Computed values

Ni4Rh5Zn (space group P4/mmm, No. 123)
functional: TASK
N(E) within ~0.2 eV of EF: 1.358 states/eV per atom

InPSTe2 (space group Imm2)
functional: PBEsol
remark: doubtful
N(E) within ~0.2 eV of EF: 0.424 states/eV per atom

Zr4NbC4 (space group I4/m, No. 87)
functional: HSE12s
N(E) within ~0.2 eV of EF: 0.427 states/eV per atom
G_VRH: 128.9 GPa
Young's modulus (Voigt–Reuss–Hill average): 320.4 GPa
C11: 409.2 GPa
C12: 76.12 GPa
C13: 137.0 GPa

Mo3Nb7 (space group C2/m, No. 12)
functional: PBEsol
N(E) within ~0.2 eV of EF: 0.883 states/eV per atom
G_VRH: 46.44 GPa
Young's modulus (Voigt–Reuss–Hill average): 129.7 GPa
VRH Poisson's ratio: 0.397
longitudinal wave velocity of the polycrystalline aggregate: 5.400 km/s
S-wave velocity of the polycrystalline material: 2.232 km/s

WCo3Al2 (space group P4/mmm)
functional: MS2
N(E) within ~0.2 eV of EF: 0.317 states/eV per atom

Zr4GeCdC2 (space group P-6m2, No. 187)
functional: HSE06
N(E) within ~0.2 eV of EF: 0.258 states/eV per atom

Mo2RhPt (space group Cmmm, No. 65), shear strain of +2.25% between the [100] and [010] directions
functional: LDA
N(E) within ~0.2 eV of EF: 0.733 states/eV per atom
average Fermi velocity: 4.683 10⁵ m/s
strain-induced change in total energy: 4.892 meV atom⁻¹
shear stress: 4.846 GPa

Lu6PdIn2 (space group P-62m)
functional: WC
N(E) within ~0.2 eV of EF: 1.283 states/eV per atom